Computed values

With PET-MAD-S 1.6 (machine-learned potential), we obtain for bcc Ti an energy relative to the hcp structure of 126.2 meV/atom.
With PBEsol, we obtain for Cu (remark: doubtful: it includes the strain energy of another functional's geometry) an energy relative to the hcp structure of -9.37 meV/atom.
Calculations on Ag with PBE+D3(BJ) (remark: doubtful: it includes the strain energy of another functional's geometry) yield an energy relative to the hcp structure of -3.18 meV/atom.
With WC, we obtain for fcc Co (remark: doubtful: it includes the strain energy of another functional's geometry) an energy relative to the hcp structure of 20.92 meV/atom.
With r2SCAN, we obtain for omega-Hf (remark: doubtful: it includes the strain energy of another functional's geometry) an energy relative to the hcp structure of 17.25 meV/atom.
With PBE+D3(BJ), we obtain for Tl (space group #225) (remark: doubtful) an energy relative to the hcp structure of 21.05 meV/atom.
With PBEsol, we obtain for body-centered cubic Ru (remark: doubtful: it includes the strain energy of another functional's geometry) an energy relative to the hcp structure of 683.0 meV/atom.
With TPSS, we obtain for austenite (Fe) (remark: not the ground state; doubtful: it includes the strain energy of another functional's geometry) an energy relative to the hcp structure of -51.61 meV/atom.
Calculations on Pd (space group #229) with PET-OMAD-S (machine-learned potential) yield an energy relative to the hcp structure of 30.02 meV/atom.